Simulation summary

HSE06 hybrid DFT run on Ta₂Pr₂O₇Cl₂ (C2/m), (401̄) face, Cl termination above O, from the bulk band edges (remark: 4f levels left out) finished: VBM depth below vacuum = 8.08 eV
HSE06 hybrid DFT run on Cu6TaNbS8 (P-4m2), (100) surface, ending in half a plane of Cu2S2 over CuTaS2, Cu2S2 and CuNbS2, from the bulk band edges finished: VBM depth below vacuum = 5.50 eV